DFT results

Q: What does derived from displacements and Berry phases for the dielectric response (r2SCAN+U) give for orthorhombic GdMoO$_{6}$Ti (space group Pna2$_{1}$, no. 33)?
A: The mean polar phonon frequency is 150 1/cm.